## gaseous Si(CH2Ph)Cl3, name: (benzyl)trichlorosilane
ωB97M-V//ωB97X-D3(BJ) results
EA_adiab: 0.40 eV

## gaseous BCl(NH3), name: amminechloroboron
B2GP-PLYP-D3(BJ)//ωB97X-D3(BJ) results
remark: not checked against measurements; the ion is at best metastable; a dipole-bound anion wouldn't show in this basis
AEA (anion consists of loosely bound fragments): -0.03 eV

## gaseous OsH, name: osmium monohydride
PBE0-D3(BJ)//ωB97X-D3(BJ) results
remark: not checked against measurements; a ground state's spin is unsure
EA_adiab: 0.92 eV
VDE (anion): 0.91 eV

## gaseous C6F14, name: perfluorohexane
B2GP-PLYP-D3(BJ)//ωB97X-D3(BJ) results
remark: not checked against measurements
AEA (highly stretched anion): 0.11 eV
vertical detachment energy (VDE) of the highly stretched anion: 3.12 eV

## gaseous RuCpH(CO)2, name: dicarbonyl(cyclopentadienyl)hydridoruthenium
B2GP-PLYP-D3(BJ)//ωB97X-D3(BJ) results
remark: not checked against measurements; the ion is at best metastable; a dipole-bound anion wouldn't show in this basis
EA_adiab: 0.15 eV

## gaseous ScEtCl, name: chloro(ethyl)scandium
ωB97M-V//ωB97X-D3(BJ) results
remark: not checked against measurements
EA_adiab: 0.98 eV

## gaseous B(NCO)2, name: bis(isocyanato)boron
ωB97M-V//ωB97X-D3(BJ) results
remark: not checked against measurements
EA_adiab: 1.27 eV

## gaseous CHF=CH, name: 2-fluorovinyl radical
B2GP-PLYP-D3(BJ)//ωB97X-D3(BJ) results
EA_adiab: 1.51 eV

## gaseous Ni(C2H4)(CO), name: carbonyl(ethylene)nickel
ωB97M-V//ωB97X-D3(BJ) results
remark: not checked against measurements; the double hybrid and the other functionals disagree
EA_adiab: 0.36 eV
VDE (anion): 0.61 eV

## gaseous MoO2Cl(OMe2), name: chloro(dimethyl ether)dioxomolybdenum
ωB97M-V//ωB97X-D3(BJ) results
remark: not checked against measurements; a ground state's spin is unsure
AEA (anion consists of loosely bound fragments): 1.61 eV

## gaseous BMe(StBu), name: (tert-butanethiolato)(methyl)boron
ωB97M-V//ωB97X-D3(BJ) results
remark: not checked against measurements
EA_adiab: 0.55 eV

## gaseous AlH2F, name: fluorodihydridoaluminium
ωB97M-V//ωB97X-D3(BJ) results
remark: not checked against measurements
EA_adiab: 0.22 eV
VDE (anion): 1.00 eV